DFT results

* Zr<sub>4</sub>AuGa<sub>3</sub> (Pmm2): DFT (r2SCAN) total DOS at the Fermi energy calculated with SOC 0.79 per eV per atom
* Ba<sub>2</sub>RhAu<sub>3</sub>Sn<sub>4</sub> (P-4m2): DFT (r2SCAN) total DOS at the Fermi energy calculated with SOC 0.55 per eV per atom
* LaMn<sub>6</sub>Ga<sub>2</sub>Sn<sub>4</sub> (P6/mmm): DFT (r2SCAN) total DOS at the Fermi energy calculated with SOC 0.43 per eV per atom
* Ca<sub>7</sub>Sn<sub>2</sub>GeN<sub>2</sub> (Cmmm): DFT (r2SCAN) total DOS at the Fermi energy calculated with SOC 0.08 per eV per atom
* WPd<sub>6</sub>Cu (P4/mmm): DFT (r2SCAN) total DOS at the Fermi energy calculated with SOC 0.44 per eV per atom
* La2PdPt3As4 (P-4m2): DFT (r2SCAN) total DOS at the Fermi energy calculated with SOC 0.27 per eV per atom
* HfNb<sub>6</sub>Sn<sub>6</sub> (P6/mmm): DFT (r2SCAN) total DOS at the Fermi energy calculated with SOC 0.38 per eV per atom
* Rh2AuZn3 (P4/mmm): DFT (r2SCAN) total DOS at the Fermi energy calculated with SOC 0.25 per eV per atom
* MgTiRuIr (F-43m): DFT (r2SCAN) total DOS at the Fermi energy calculated with SOC 0.68 per eV per atom, atomisation energy per atom including spin-orbit effects 5.33 eV atom⁻¹
* MnRhPdPt (Pmmm): DFT (r2SCAN) total DOS at the Fermi energy calculated with SOC 0.86 per eV per atom
* LaRhSn (C2/m): DFT (r2SCAN) total DOS at the Fermi energy calculated with SOC 0.33 per eV per atom
* MnPt<sub>5</sub>Ga (P4/mmm): DFT (r2SCAN) total DOS at the Fermi energy calculated with SOC 0.73 per eV per atom
* CaLaPt10Sb2 (R-3): DFT (r2SCAN) total DOS at the Fermi energy calculated with SOC 0.65 per eV per atom
* Y<sub>6</sub>SnSb<sub>5</sub> (C2/m): r2SCAN+rVV10 total DOS at the Fermi energy calculated with SOC 0.27 per eV per atom
* SrSnSb (P4/nmm): r2SCAN+rVV10 total DOS at the Fermi energy calculated with SOC 0.34 per eV per atom
* HfAuSi (C2/m): DFT (r2SCAN) total DOS at the Fermi energy calculated with SOC 0.34 per eV per atom
* Zr<sub>6</sub>Mn<sub>2</sub>Au (Immm): DFT (r2SCAN) total DOS at the Fermi energy calculated with SOC 0.91 per eV per atom
* Sr2In3Bi3 (Pmmm): r2SCAN+rVV10 total DOS at the Fermi energy calculated with SOC 0.38 per eV per atom
* HfPt<sub>9</sub>Al<sub>2</sub> (P4/mmm): DFT (r2SCAN) total DOS at the Fermi energy calculated with SOC 0.50 per eV per atom, atomisation energy per atom including spin-orbit effects 5.81 eV atom⁻¹
* Ce2Rh2Tl (P4/mbm): DFT (r2SCAN) total DOS at the Fermi energy calculated with SOC 1.38 per eV per atom
* PdAuGa<sub>4</sub> (I4<sub>1</sub>/amd): DFT (r2SCAN) total DOS at the Fermi energy calculated with SOC 0.35 per eV per atom
* Zr<sub>4</sub>BiSb (I4mm): DFT (r2SCAN) total DOS at the Fermi energy calculated with SOC 0.64 per eV per atom
* TaNbW6 (P4/mmm): DFT (r2SCAN) total DOS at the Fermi energy calculated with SOC 0.38 per eV per atom, atomisation energy per atom including spin-orbit effects 7.51 eV atom⁻¹
* CuAg<sub>5</sub>Au<sub>2</sub> (Pbam): DFT (r2SCAN) total DOS at the Fermi energy calculated with SOC 0.27 per eV per atom
* YTa<sub>2</sub>Si<sub>2</sub> (I4/mmm): DFT (r2SCAN) total DOS at the Fermi energy calculated with SOC 0.33 per eV per atom, atomisation energy per atom including spin-orbit effects 6.37 eV atom⁻¹
* La<sub>4</sub>Bi<sub>4</sub>O<sub>3</sub>S<sub>8</sub>F (I-42m): r2SCAN+rVV10 total DOS at the Fermi energy calculated with SOC 0.15 per eV per atom
* monoclinic Rb2ScPaS4 (P2/m): r2SCAN+rVV10 total DOS at the Fermi energy calculated with SOC 0.45 per eV per atom
* Zr<sub>6</sub>AlSn (P4/mmm): DFT (r2SCAN) total DOS at the Fermi energy calculated with SOC 0.80 per eV per atom
* PtCu<sub>4</sub>Ag (P-1): DFT (r2SCAN) total DOS at the Fermi energy calculated with SOC 0.35 per eV per atom
* La<sub>2</sub>Mg<sub>4</sub>CuAu (Amm2): DFT (r2SCAN) total DOS at the Fermi energy calculated with SOC 0.56 per eV per atom
* Ca<sub>2</sub>AuP<sub>2</sub> (C2/m): DFT (r2SCAN) total DOS at the Fermi energy calculated with SOC 0.08 per eV per atom
* Y<sub>4</sub>NpN<sub>5</sub> (I4/m): DFT (r2SCAN) total DOS at the Fermi energy calculated with SOC 0.22 per eV per atom